Computed values

crystal & symmetry & case & method & calculated band gap [eV] & observed \\
\hline
monoclinic TiBN₂ & P2₁, #4 & - & r2SCAN meta-GGA & 0.0 & - \\
orthorhombic CmCoAl & Imma, #74 & - & r2SCAN meta-GGA & 0.0 & - \\
monoclinic BTe₂O₄F₃ & Pc, #7 & - & G0W0 with spin-orbit coupling & 6.0 & - \\
monoclinic AlRuO₄ & P2/c, #13 & - & HSE06 hybrid DFT & 1.9 & - \\
orthorhombic BaInNb₂N₅ & Pnma, #62 & - & r2SCAN meta-GGA & 1.9 & - \\
monoclinic Cu₂CoSbO₅ & Cm, #8 & - & r²SCAN+U+rVV10 & 0.0 & - \\
tetragonal Cs₄Pt(N₃)₂ & I4̄2d, #122 & - & HSE06 hybrid DFT & 2.8 & - \\
tetragonal LaZnO₂ & P4mm, #99 & - & r2SCAN meta-GGA & 0.0 & - \\
ZrWS5 & P21/m & - & r²SCAN+rVV10 & 0.0 & - \\
LiAl(CN2)2 & Pbcn & - & HSE06 hybrid DFT & 4.8 & - \\
tetragonal Sc₃TiO₂N₂ & P4/mmm, #123 & without spin polarization & r2SCAN meta-GGA & 0.0 & - \\
orthorhombic magnesium chromate(VI) & Cmcm, #63 & - & r2SCAN meta-GGA & 2.7 & - \\
NaBrO3 & R3c & - & HSE06 hybrid DFT & 5.5 & NaBrO3 (P213): optical gap = 4.85 eV (single crystal, fundamental absorption, indirect transitions, optical absorption) \\
tetragonal AgScMoO₅ & P4̄, #81 & - & r2SCAN meta-GGA & 2.7 & - \\
monoclinic Mo₂Si₂O₇ & C2/m, #12 & - & r²SCANh & 3.3 & - \\
rhombohedral strontium silicofluoride & R3̄m, #166 & - & HSE06 hybrid DFT & 10.1 & - \\
orthorhombic AlSnTaO₆ & Pnc2, #30 & - & r²SCAN+rVV10 & 3.7 & - \\
Ti2CoB6 & Pmma & - & r2SCAN meta-GGA & 0.0 & - \\
orthorhombic RbBaNbO₄ & P2₁2₁2₁, #19 & - & HSE06 hybrid DFT & 6.0 & - \\
rhombohedral Y₅AsP₃ & R3m, #160 & - & HSE06 hybrid DFT & 0.0 & - \\
tetragonal disilver selenide & P4/nmm, #129 & - & DD-r²SCANH with spin-orbit coupling & 2.0 & Ag2Se (β): band gap = 0.07 eV \\
Mg3Sb4S9 & C2/m & - & r²SCAN+rVV10 & 1.0 & - \\
orthorhombic lanthanum dititanate & Cmc2₁, #36 & - & HSE06 hybrid DFT & 4.4 & La2Ti2O7 (monoclinic perovskite, P21): band gap = 3.8 eV \\
monoclinic ScRuTe₃ & P2₁/m, #11 & without spin polarization & r²SCAN+rVV10 & 0.0 & - \\